Computed values

When a Ga atom (bonded to 4 O at 1.83 to 1.91 Å) in amorphous InGaZnO4 (cooled at 3 K/ps) (defect-free, quenched sample 3) is calculated with HSE06 on r2SCAN geometries (remark: such values missed their lab check; a learned potential made the glass), the ⁷¹Ga NMR quadrupolar coupling parameter C_Q is -10.9 MHz.